Simulation summary

1. ZnRu2O6 in P321: HSE06 hybrid DFT computed smallest direct gap 1.01 eV
2. PbGe(BO3)2 in R-3: HSE06 hybrid DFT computed smallest direct gap 6.04 eV, computed band-gap energy (incl. SOC) 5.18 eV, computed Eg^dir (with SOC) 5.46 eV
3. Ra2SrTeO6 in Fm-3m: HSE06 hybrid DFT computed smallest direct gap 4.97 eV, computed band-gap energy (incl. SOC) 4.97 eV, computed Eg^dir (with SOC) 4.97 eV
4. Cs3NpO4(OH)2·3H2O in C2/c: HSE06 hybrid DFT computed smallest direct gap 3.83 eV, computed band-gap energy (incl. SOC) 3.40 eV, computed Eg^dir (with SOC) 3.40 eV